Simulation summary

With r²SCAN, we obtain for hexagonal In3RuY3Ge2 [No. 189] an electronic DOS at the Fermi energy of 0.28 per eV per atom. With r²SCAN, we obtain for orthorhombic Be3Cs2Se4 [No. 72] a distance to the convex hull of 0.0 meV atom⁻¹, an E_coh of 3.66 eV/atom and a crystal density of 4.53 g cm⁻³.